| Compound | Space group | Functional | Mixing enthalpy with respect to Fm-3m KI and Fm-3m KBr [meV atom⁻¹] |
|---|---|---|---|
| K4I3Br | Pm-3m | DFT (PBE) | 11.13 |